{"compound": "TiN", "space_group": "Fm3̄m", "system": "P at a vacancy trap on the N sublattice, nearest neighbors of P: 6 Ti", "method": "r2SCAN+rVV10 on rescaled r2SCAN geometries", "remark": "not checked against measurements; the small cell strains the interstitial, raising its energy", "vacancy trapping energy of interstitial phosphorus neglecting zero-point energy (positive when trapping is favorable) [eV]": 7.11, "trapping energy of interstitial phosphorus at the vacancy (positive if trapping is favourable, including r2SCAN zero-point energy) [eV]": 7.11}